Computed values

r2SCAN meta-GGA gives a Ga atom (bonded to 5 O; 3.16 Å from the defect) at interstitial H (charge -1; as H on metal; nearest metals Ga at 1.9 Å, In at 1.9 Å, Ga at 3.2 Å, Ga at 3.2 Å and Ga at 3.4 Å) in InGaZnO₄ (amorphous) (remark: such values missed their lab check; a learned potential made the glass; usually not the lowest form at this charge; includes a lasting rearrangement of the glass) a quadrupole coupling C_Q of ⁷¹Ga of -20.8 MHz and a field-gradient asymmetry η of 0.25.